Computed values

Compound & Space group & System & Theory & Remark & Apparent charge-carrier density from the modulus of the mean Hall constant at 295 K [×10²² cm⁻³] & Hall mobility per nanometre of carrier mean free path (T = 295 K) [cm² V⁻¹ s⁻¹] \\
\hline
MgIr$_2$ & P6$_3$/mmc, hexagonal & structure optimized with r2SCAN & r²SCAN + SOC + Boltzmann transport with a constant mean free path & the same calculation in r2SCAN missed its lab check & 4.36 & 1.04 \\